DFT results

When an O atom (bonded to 3 In and 1 Zn; 3.00 Å from the defect) at interstitial H (charge -1; as a hydroxyl; nearest metals In at 2.5 Å, In at 2.5 Å, In at 2.8 Å, Zn at 2.8 Å and In at 3.0 Å) in a-InGaZnO<sub>4</sub> (cooling rate 270 K/ps) is calculated with LAK on r²SCAN geometries (remark: such values missed their lab check; a learned potential made the glass; metals trap two of the electrons, and in HSE06 such forms are almost never as stable as charge +1), the ¹⁷O quadrupole coupling constant (C_Q) is 2.09 MHz.